First-principles data

Compound  System  Theory  Remark  Initial-state Al 2p binding-energy shift from the perfect crystal (one atom 1.0 Å from the defect's centre) [eV]  Initial-state Al 2p binding-energy shift from the perfect crystal (mean over 3 atoms 2.6 Å from the defect's centre) [eV]  Initial-state Al 2p binding-energy shift from the perfect crystal (mean over 3 atoms 4.0 Å from the defect's centre, the lower in value of 2 sorts there) [eV]  Initial-state Al 2p binding-energy shift from the perfect crystal (one atom 4.0 Å from the defect's centre, the higher in value of 2 sorts there) [eV]
aluminium arsenide (AlAs)  Al-on-As antisite (Al_As), in the q = +4 charge state  r2SCAN  such values missed their lab check, which had only other elements; one k-point can split like atoms by about 0.3 eV  2.16  1.66  1.34  1.58